[DFT-r2SCAN] LiMgPdSn-type VFeCoAl: density of states within about 0.4 eV of the Fermi energy = 0.549 states/eV per atom, electron spin polarization in an energy window around EF = 76.63 %, largest single-site spin moment (m_max) = 0.818 μ_B
[DFT-r2SCAN] tetragonal Lu2CoGa8 (No. 123), substitutional aluminum impurity at the gallium site (site 1 of 3), doped with 6.25% aluminum: density of states within about 0.4 eV of the Fermi energy = 0.301 states/eV per atom